180° DW on (112̄0) in wurtzite-type ZnO, armchair IDB, -4% biaxial strain in the c-plane by r2SCAN+rVV10 -> mean bond length of Zn (inside a domain) 1.943 Å, mean bond length of Zn (at the wall) 1.937 Å, mean bond length of Zn (at the moving wall's transition state) 1.933 Å
180° DW on (101̄0) in wurtzite-type ZnS, IDB* (zigzag) inversion domain wall, biaxial strain +4% normal to the polar axis by r2SCAN+rVV10 -> mean bond length of Zn (inside a domain) 2.371 Å, mean bond length of Zn (at the wall) 2.373 Å, mean bond length of Zn (at the moving wall's transition state) 2.407 Å
180° DW on (213̄0) in wurtzite-type ZnSe, IDB*-type boundary kinked every 2½ cells, advancing by displacement of its kinks, biaxially strained by +3% in the plane normal to the polar axis by r2SCAN+rVV10 -> mean bond length of Zn (inside a domain) 2.479 Å, mean bond length of Zn (at the wall) 2.482 Å, mean bond length of Zn (at the moving wall's transition state) 2.476 Å